Compound; Symmetry; Method; Remark; Energy of formation [eV/atom]
BaFe2As4O14; C2/c, no. 15; GGA-PBEsol; not the ground state; -1.43
Hf2Mn; I4/mmm; PET-OMat-S (machine-learned potential); -; -0.08
MnLi4Au; Cmmm, no. 65; SevenNet-l3i5 (machine-learned potential); not the ground state; -0.15
CrPt; Pmma, no. 51; TM; "not the ground state; doubtful"; -0.15